monoclinic Rb2GeSe3 (C2/m), uniaxially strained by -2.4% along [001], zero transverse strain by DFT-PBEsol → electron effective mass m* 0.99 m_e
In2Ga3N5 (C2), -1% uniaxial strain along [010] by DFT-PBEsol → electron effective mass m* 0.08 m_e
double perovskite Pb2ScSbO6 by DFT-PBE → electron effective mass m* 0.31 m_e
In2GaAlAs2P2 (Pmm2), +1.5% shear strain between [100] and [010] by DFT (LDA) → electron effective mass m* 0.07 m_e
orthorhombic GeSi2O6 (C222), +2% strain applied along the [001] axis by DFT-PBEsol → electron effective mass m* 0.54 m_e
RuIn3 (P42/mnm) by DFT-PBEsol (remark: doubtful: the gap is so narrow that the bands may be inverted) → electron effective mass m* 0.75 m_e
cubic SnMg4SiO8 (F-43m) by SCAN → electron effective mass m* 0.36 m_e
trigonal Ba3Hf2SnO9 (barium hafnium tin oxide) (P-3m1) by DFT-PBEsol → electron effective mass m* 0.70 m_e
hexagonal GaBN2 (P-62m) by rev-vdW-DF2 → electron effective mass m* 0.40 m_e
monoclinic In2AlAs3 (indium aluminum arsenide) (Pm), -1.2% strain applied along the [100] axis by DFT-PBEsol (remark: doubtful: the gap is so narrow that the bands may be inverted) → electron effective mass m* 0.03 m_e
TiSi2O6 (C222) by RPBE+U (remark: doubtful) → electron effective mass m* 3.84 m_e
triclinic Ca4HfN4 (calcium hafnium nitride) (P-1) by DFT (r2SCAN) → electron effective mass m* 0.42 m_e
tetragonal TiSi2C3 (I-4m2) by DFT (r2SCAN) (remark: doubtful) → electron effective mass m* 0.31 m_e
tetragonal K2TaNbO6 (potassium tantalum niobium oxide) (P4/mmm) by rev-vdW-DF2 (remark: doubtful) → electron effective mass m* 0.39 m_e
rhombohedral CdSc2O4 (cadmium scandium oxide) (R3m) by DFT-PBEsol → electron effective mass m* 0.44 m_e
orthorhombic BaB2C6 (Amm2) by PW91 (remark: doubtful) → electron effective mass m* 0.62 m_e
trigonal CdZn3S4 (cadmium zinc sulfide) (P3m1) by mBJ → electron effective mass m* 0.32 m_e
CuInGeS4 (I-4) by DFT (LDA) → electron effective mass m* 0.19 m_e
monoclinic Mg2SSe (Cm) by DFT (LDA) → electron effective mass m* 0.21 m_e
Al4P3As (I-42m), -0.5% biaxial strain in the (001) plane by rSCAN → electron effective mass m* 0.31 m_e
rhombohedral InGa2AlO6 (indium gallium aluminum oxide) (R3) by mBJ → electron effective mass m* 0.33 m_e
tetragonal Sc2O2S (I4/mmm), same cell size and shape as Sc2O2Se by RPBE → electron effective mass m* 5.05 m_e
cubic ReK2Cl6 by DFT (r2SCAN) (remark: doubtful) → electron effective mass m* 1.57 m_e
Y2HfGeO7 (Cm), at 5 GPa by DFT (r2SCAN) → electron effective mass m* 0.61 m_e
orthorhombic KTlAl2F8 (potassium thallium aluminum fluoride) (Cmmm) by RPBE → electron effective mass m* 0.83 m_e
trigonal Ga3InTeSe3 (P3m1), shear strain of +3.6% between the [1-100] and [11-20] directions by PBE+D3 (remark: doubtful: the gap is so narrow that the bands may be inverted) → electron effective mass m* 0.06 m_e
SnHf2SiO8 (P2) by DFT-PBE → electron effective mass m* 1.65 m_e
tetragonal KLiSnN2 (potassium lithium tin nitride) (P-4m2), under biaxial strain of +1% in the (100) plane by DFT-PBEsol → electron effective mass m* 0.19 m_e
monoclinic CsSrCl3 (cesium strontium chloride) (Cm), +1.5% strain applied along the [100] axis by DFT-PBEsol → electron effective mass m* 0.41 m_e
hexagonal diamond (C), under biaxial strain of +0.8% in the (0001) plane by RPBE → electron effective mass m* 0.39 m_e [measured: unstrained C (diamond, Fd-3m): electron mass = 0.386 m_e (single crystal, conductivity, time-resolved cyclotron resonance)]
tetragonal MgSc2O4 (magnesium scandium oxide) (I4/mmm) by r2SCAN+rVV10 → electron effective mass m* 0.81 m_e
rhombohedral Sc3GaN4 (scandium gallium nitride) (R-3m) by DFT-PBEsol (remark: doubtful: the gap is so narrow that the bands may be inverted) → electron effective mass m* 0.34 m_e